Calculated properties

Task: estimate the DFT-r2SCAN result for trigonal NbWSiC₃ (space group P3m1) (-1.6% (10-10) biaxial strain).
Answer: lattice constant c 8.335 Å, density 7.761 g/cm³, mean distance to the nearest neighbour 1.960 Å, shortest distance from Nb to its first shell of neighbours 2.040 Å, longest distance from Nb to its first shell of neighbours 2.067 Å and strain normal to the (10-10) plane 1.200 %

Q: What does DFT-PBEsol give for RbScIn2Cl6 (space group R3)?
A: The static dielectric constant is 12.

Q: What does DFT-PBEsol give for rhombohedral ordered In₀.₈Ga₀.₂P₀.₄Sb₀.₆ (space group R3m) (+2% (0001) biaxial strain) (remark: without LO-TO splitting)?
A: The highest zone-center phonon is 326 cm⁻¹.

Task: estimate the DFT-r2SCAN result for hexagonal SrRu₃Ga₂ (space group P6/mmm).
Answer: density of states within about 0.2 eV of the Fermi level 0.589 states/eV per atom, spin polarisation near the Fermi level -33.22 % and largest spin moment on one atom 1.040 μB

Task: estimate the AM05 result for tetragonal Cu₂AgVTe₄ (space group P-42m).
Answer: volume 27 Å³ per atom

Task: estimate the MACE-MPA-0 (machine-learned potential) result for tetragonal ordered Tl₂Sb₀.₅As₀.₅Bi (space group I-4) (remark: without LO-TO splitting).
Answer: highest zone-center phonon 145 cm⁻¹

Task: estimate the DFT-PBEsol result for rhombohedral ordered GaTe₀.₅Se₀.₅ (space group R-3m) (shear strain of +4.5% between the [11-20] and [1-100] directions).
Answer: electron-phonon coupling constant λ 0.868 and electrons' mean free path at 300 K 5.082 nm

Task: estimate the DFT-PBEsol result for In7P2As2Sb3 (space group R3m).
Answer: elastic constant C44 21.01 GPa, Poisson's ratio (Hill average) 0.304, Vickers hardness (empirical estimate) 3.469 GPa, longitudinal speed of sound in a polycrystal 3.866 km/s, transverse speed of sound in a polycrystal 2.053 km/s and elastic Debye temperature 219.7 K

Task: estimate the r2SCAN+D3(BJ)-ATM result for monoclinic KCd₂InTe₃Se (space group Cm).
Answer: computed band gap 1.1 eV

Q: What does SG4 give for Y2PdPtAu2Ag2 (space group C222)?
A: The volume is 18 Å³ per atom.

Q: What does DFT-PBEsol give for triclinic GaPTe₂Se₂ (space group P1)?
A: The lowest optical phonon at the zone centre (negative if imaginary) is 48.84 cm⁻¹.

Task: estimate the DFT-HSE06 result for orthorhombic VNiSi (space group Imma).
Answer: elastic Debye temperature 677.1 K

Task: estimate the SevenNet-0+D3(BJ) (machine-learned potential) result for monoclinic ordered SrTa₀.₅Nb₀.₅F₇ (space group Pm).
Answer: volume 13 Å³ per atom

Task: estimate the vdW-DF3-opt1 result for orthorhombic scandium(III) selenide (space group Pnma) (+1.5% (001) biaxial strain) (remark: doubtful: the gap is so narrow that the bands may be crossed or inverted).
Answer: computed band gap 0.1 eV
Experiment gives unstrained Sc2Se3 (Fddd) a band gap of 2.13 eV.

Task: estimate the DFT-PBEsol result for rhombohedral HfCoNiSi₃ (space group R3m) (P = 8 GPa).
Answer: lowest optical phonon at the zone centre (negative if imaginary) 119.3 cm⁻¹

Q: What does r2SCAN+D4+SOC give for orthorhombic ordered Mg₀.₅Zn₀.₅S₀.₂₅Te₀.₇₅ (space group Pmm2)?
A: The electron effective mass is 0.20 electron masses.

Task: estimate the PBEsol+D3(BJ) result for orthorhombic barium trisulfide (space group Aea2) (remark: without LO-TO splitting).
Answer: highest zone-center phonon 462 cm⁻¹

Q: What does PET-OMAD-S (machine-learned potential) give for NiSb2 (space group Pnnm) (remark: without LO-TO splitting)?
A: The highest zone-center phonon is 242 cm⁻¹.

Q: What does DFT-r2SCAN give for tetragonal silver thiogallate?
A: The computed smallest direct gap is 1.538 eV.
In experiments on AgGaS2 (I-42d), the band gap is 2.56 eV.

Task: estimate the DFT-HSE06 result for InSc2Hf (space group P4/mmm).
Answer: volume 23 Å³ per atom

Task: estimate the DFT-r2SCAN result for tetragonal ZnAg₂TiS₄ (space group I-4).
Answer: lowest optical phonon at the zone centre (negative if imaginary) 36.14 cm⁻¹, mean electronic relative permittivity 7.514 and long-wavelength refractive index (mean over directions) 2.741

Task: estimate the HISS result for wurtzite zinc(II) oxide (under uniaxial strain of +1% in the [11-20] direction).
Answer: computed band gap 3.5 eV
When unstrained ZnO (wurtzite, P63mc) is measured, the band gap is 3.2 eV.

Task: estimate the PET-OMAD-S (machine-learned potential) result for Ca4PSbBr2 (space group P2/m).
Answer: formation energy -1.5 eV per atom

Q: What does DFT-HSE06 give for orthorhombic CdSnPAs (space group I2₁2₁2₁) (+2% (100) biaxial strain)?
A: The computed band gap is 0.6 eV.

Task: estimate the vdW-DF2 result for orthorhombic ordered In₀.₅Ga₀.₅P₀.₅Sb₀.₅ (space group Pmm2) (under uniaxial strain of +3% in the [100] direction).
Answer: volume 31 Å³ per atom

Task: estimate the rVV10 result for tetragonal ferrous sulfide (space group P4/nmm) (under uniaxial strain of +1% in the [100] direction).
Answer: density of states within about 0.2 eV of the Fermi level 0.548 states/eV per atom, mean Fermi velocity 2.972 10⁵ m/s, energy relative to the unstrained cell 0.415 meV/atom and uniaxial stress, positive in tension 0.906 GPa

Q: What does PBEsol+D3 give for rhombohedral Ag₃SeF (space group R3) (remark: doubtful: it relaxed to a cell whose proportions differ from the given one's by over 8%)?
A: The lowest optical phonon at the zone centre (negative if imaginary) is 66.76 cm⁻¹.

Task: estimate the DFT-HSE06 result for Mo2InGaO8 (space group Imm2).
Answer: volume 11 Å³ per atom

Q: What does DFT-r2SCAN give for CaC2-type barium peroxide (shear strain of +1.2% between the [001] and [110] directions)?
A: The energy relative to the unstrained cell is 0.232 meV/atom and the shear stress is 0.377 GPa.

Task: estimate the DFT-HSE06 result for monoclinic Al₃NPSb (space group Cm).
Answer: computed band gap 0.0 eV

Task: estimate the DFT-HSE06 result for Ti4RhPd (space group P4/mmm) (-3% biaxial strain in the (001) plane, other dimensions held) (remark: without LO-TO splitting).
Answer: highest zone-center phonon 370 cm⁻¹

Task: estimate the AM05 result for monoclinic Ca₃FeCu₂O₆ (space group C2/m).
Answer: volume 12 Å³ per atom